Simulation summary

r2SCAN+rVV10 predicts that Sb₀.₃₂Se₀.₃Ge₀.₂₅Ga₀.₁₃ glass (remark: a learned potential made the glass) has a harmonic heat capacity (100 K) of 0.200 J/(g K), a harmonic heat capacity (150 K) of 0.236 J/(g K), a harmonic heat capacity (200 K) of 0.252 J/(g K), a harmonic heat capacity (250 K) of 0.261 J/(g K), a harmonic heat capacity (300 K) of 0.266 J/(g K) and a harmonic heat capacity (400 K) of 0.271 J/(g K).

r2SCAN+rVV10 gives silicon-boron-carbon-nitrogen glass (8 at.% Si, 9 at.% B, 78 at.% C and 5 at.% N, 3.133 g/cm3) (remark: a learned potential made the glass; the glass is under strong stress) a harmonic heat capacity (500 K) of 1.19 J/(g K) and a harmonic heat capacity (600 K) of 1.34 J/(g K).

r2SCAN+rVV10 gives amorphous Zr66Hf34 oxide (remark: a learned potential made the glass; this method failed its lab check; its conductivities tend to be low) a Allen-Feldman thermal conductivity (100 K) of 0.455 W/(m K), a Allen-Feldman thermal conductivity (150 K) of 0.648 W/(m K), a Allen-Feldman thermal conductivity (200 K) of 0.790 W/(m K), a Allen-Feldman thermal conductivity (250 K) of 0.890 W/(m K), a Allen-Feldman thermal conductivity (400 K) of 1.05 W/(m K) and a Allen-Feldman thermal conductivity (500 K) of 1.09 W/(m K).

r2SCAN+rVV10 gives Sb₀.₄₇Se₀.₂₉Te₀.₂₄ glass (remark: a learned potential made the glass) a harmonic heat capacity (500 K) of 0.223 J/(g K) and a harmonic heat capacity (600 K) of 0.224 J/(g K).